Simulation summary

| Crystal | Space group | Functional | Enthalpy of formation [eV per atom] |
|---|---|---|---|
| AlPt3Mn | C2/c | r2SCAN meta-GGA | -0.78 |
| C14H18MgO6 | P21/c | r²SCAN+rVV10 | -0.47 |
| AuMoZrHf | P4mm | r2SCAN meta-GGA | -0.37 |
| ScCuTlF6 | C2 | r²SCAN+U | -2.93 |